crystal & symmetry & theory & remark & result \\
\hline
Ca4AuZn & P4/mmm & MACE-MPA-0 (machine-learned potential) & - & modulus of rigidity (Hill average) 16.17 GPa; E$_{VRH}$ 40.25 GPa; stiffness matrix element C11 54.85 GPa; stiffness matrix element C12 14.40 GPa; stiffness matrix element C13 15.51 GPa; stiffness matrix element C33 38.75 GPa \\
Ni$_2$Pd$_2$Cu & Cmcm, No. 63 & r2SCAN & doubtful: the result may have an error that comes from the set-up or the analysis & modulus of rigidity (Hill average) 43.96 GPa; E$_{VRH}$ 122.3 GPa \\
GeSi$_8$C & Cm, No. 8 & MACE-MPA-0 (machine-learned potential) & - & modulus of rigidity (Hill average) 40.99 GPa; E$_{VRH}$ 103.6 GPa; VRH Poisson's ratio 0.263; theoretical Vickers hardness (H$_v$, empirical model) 6.190 GPa \\
Zr4Au4AlGa3 & P-43m & PBEsol & - & modulus of rigidity (Hill average) 53.81 GPa; E$_{VRH}$ 141.8 GPa; stiffness matrix element C11 183.0 GPa; stiffness matrix element C12 103.3 GPa; stiffness matrix element C44 65.80 GPa; VRH Poisson's ratio 0.318 \\
Ag$_2$RuBr$_6$ & R$\bar{3}$, No. 148 & rVV10 & - & modulus of rigidity (Hill average) 10.26 GPa; E$_{VRH}$ 27.26 GPa; stiffness matrix element C11 50.82 GPa; stiffness matrix element C12 28.49 GPa; stiffness matrix element C13 15.67 GPa; stiffness matrix element C33 31.06 GPa \\
CsRb$_2$K$_2$LiBi$_2$ & R$\bar{3}$m, No. 166 & PBEsol & - & modulus of rigidity (Hill average) 5.38 GPa; E$_{VRH}$ 13.99 GPa; stiffness matrix element C11 25.58 GPa; stiffness matrix element C12 8.19 GPa; stiffness matrix element C13 3.05 GPa; stiffness matrix element C33 25.85 GPa \\
Sr$_3$PtGa$_3$Ge$_2$ & P$\bar{6}$2m, No. 189 & r2SCAN & - & modulus of rigidity (Hill average) 31.22 GPa; E$_{VRH}$ 79.32 GPa; stiffness matrix element C11 77.74 GPa; stiffness matrix element C12 42.71 GPa; stiffness matrix element C13 40.07 GPa; stiffness matrix element C33 127.0 GPa \\
SrPdAl3 & I4mm & MACE-MPA-0 (machine-learned potential) & - & modulus of rigidity (Hill average) 30.74 GPa; E$_{VRH}$ 79.27 GPa; stiffness matrix element C11 97.01 GPa; stiffness matrix element C12 31.90 GPa; stiffness matrix element C13 53.69 GPa; stiffness matrix element C33 95.49 GPa \\
In$_3$Al$_6$BC$_2$ & C2/m, No. 12 & SevenNet-l3i5 (machine-learned potential) & - & modulus of rigidity (Hill average) 21.35 GPa; E$_{VRH}$ 57.36 GPa; highest phonon frequency at q = 0 for the cell used in the calculation 775.5 cm^-1; VRH Poisson's ratio 0.343; longitudinal wave velocity of the polycrystalline aggregate 4.601 km/s; transverse elastic wave velocity in the polycrystal 2.248 km/s \\
ZrAuGa & F$\bar{4}$3m, No. 216 & MACE-MPA-0 (machine-learned potential) & - & modulus of rigidity (Hill average) 34.25 GPa; E$_{VRH}$ 93.11 GPa; stiffness matrix element C11 150.7 GPa; stiffness matrix element C12 90.20 GPa; stiffness matrix element C44 37.20 GPa; VRH Poisson's ratio 0.359 \\
La$_2$PtNiZn$_4$ & Amm2, No. 38 & PET-OMat-S (machine-learned potential) & - & modulus of rigidity (Hill average) 21.88 GPa; E$_{VRH}$ 59.42 GPa; VRH Poisson's ratio 0.358; longitudinal wave velocity of the polycrystalline aggregate 3.445 km/s; transverse elastic wave velocity in the polycrystal 1.620 km/s; Debye temperature (elastic) 200.9 K \\
Co$_3$PtPd & R3m, No. 160 & EAM (force field) & - & modulus of rigidity (Hill average) 62.22 GPa; E$_{VRH}$ 168.7 GPa; stiffness matrix element C11 301.7 GPa; stiffness matrix element C12 156.2 GPa; stiffness matrix element C13 133.6 GPa; stiffness matrix element C33 303.9 GPa \\
TlMnAsI$_6$ & P312, No. 149 & PET-OMat-S (machine-learned potential) & - & modulus of rigidity (Hill average) 5.86 GPa; E$_{VRH}$ 15.23 GPa; stiffness matrix element C11 27.63 GPa; stiffness matrix element C12 11.88 GPa; stiffness matrix element C13 8.54 GPa; stiffness matrix element C33 12.50 GPa \\
Ba$_3$Pd$_2$Cu$_2$ & C2/m, No. 12 & PET-OMat-S (machine-learned potential) & - & modulus of rigidity (Hill average) 14.22 GPa; E$_{VRH}$ 37.17 GPa; VRH Poisson's ratio 0.307; longitudinal wave velocity of the polycrystalline aggregate 2.883 km/s; transverse elastic wave velocity in the polycrystal 1.521 km/s; Debye temperature (elastic) 164.8 K \\
Sb$_2$GeO$_5$ & Cmc2$_1$, No. 36 & MACE-MPA-0+D3(BJ) (machine-learned potential) & - & modulus of rigidity (Hill average) 27.83 GPa; E$_{VRH}$ 72.09 GPa; highest phonon frequency at q = 0 for the cell used in the calculation 800.7 cm^-1; VRH Poisson's ratio 0.295; longitudinal wave velocity of the polycrystalline aggregate 4.102 km/s; transverse elastic wave velocity in the polycrystal 2.212 km/s \\
BaCaPb & P4/nmm, No. 129 & SevenNet-0 (machine-learned potential) & doubtful: it relaxed to a cell whose proportions differ from the given one's by over 8% & modulus of rigidity (Hill average) 9.34 GPa; E$_{VRH}$ 24.95 GPa; stiffness matrix element C11 32.44 GPa; stiffness matrix element C12 21.65 GPa; stiffness matrix element C13 19.96 GPa; stiffness matrix element C33 41.81 GPa \\